First-principles data

With r2SCAN+rVV10, we obtain for a surface N atom (bonded to 4 Ga; 2.6 Å below the surface's top heavy atom; one of 5 alike) of F/GaN(0001) at θ = 0.75 F per surface Ga (remark: the slab has an unscreened polarization field) a shortest bond length N-Ga of 1.89 Å and a longest bond length N-Ga of 1.93 Å.